Simulation summary

Q: What does DFT (r2SCAN) give for hexagonal MgZnSSe (space group P6₃mc) (pressure: 2 GPa)?
A: The mean phonon thermal conductivity κph at a temperature of 300 K is 14.36 W m⁻¹ K⁻¹, the phonon thermal conductivity κph in the plane normal to c at 300 K is 16.46 W m⁻¹ K⁻¹, the lattice contribution to the c-axis thermal conductivity at 300 K is 10.15 W m⁻¹ K⁻¹ and the orientation-averaged phonon thermal conductivity at 300 K for isotopically pure material is 15.03 W m⁻¹ K⁻¹.

As measured, unstrained CdS (P63mc) has a thermal conductivity of 0.2 W/(cm K) (300 K).
Task: estimate the PET-OMat-S (machine-learned potential) result for hawleyite (cadmium sulfide) (biaxial ε∥ = -1%, (110) plane).
Answer: mean phonon thermal conductivity κph at a temperature of 300 K 17.39 W m⁻¹ K⁻¹ and orientation-averaged phonon thermal conductivity at 300 K for isotopically pure material 18.32 W m⁻¹ K⁻¹

Task: estimate the PET-OMAD-S (machine-learned potential) result for tetragonal Y₂TaVO₈ (space group I4̄m2).
Answer: mean phonon thermal conductivity κph at a temperature of 300 K 3.168 W m⁻¹ K⁻¹, phonon thermal conductivity κph in the plane normal to c at 300 K 2.768 W m⁻¹ K⁻¹, lattice contribution to the c-axis thermal conductivity at 300 K 3.970 W m⁻¹ K⁻¹ and orientation-averaged phonon thermal conductivity at 300 K for isotopically pure material 3.171 W m⁻¹ K⁻¹

Task: estimate the PET-OMAD-S+D3(BJ) (machine-learned potential) result for monoclinic Si₂SeS₃ (space group C2).
Answer: mean phonon thermal conductivity κph at a temperature of 300 K 6.761 W m⁻¹ K⁻¹ and orientation-averaged phonon thermal conductivity at 300 K for isotopically pure material 6.921 W m⁻¹ K⁻¹